| compound | symmetry | system | functional | aluminum-27 nuclear quadrupole coupling eQV_zz/h [MHz] | net spin within the atom's Voronoi cell [electrons] |
|---|---|---|---|---|---|
| wurtzite AlN | P63mc | Ca on Al's site next to Zr on Al's site, charge +1, spin 1/2, about C1 symmetry, nucleus: Al with 4 N at 1.85 to 1.90 Å, 1.9 Å from the atom with the most spin, the lower in isotropic coupling's size of 2 such | DD-PBE0 on HSE06 geometries | 5.93 | -0.004 |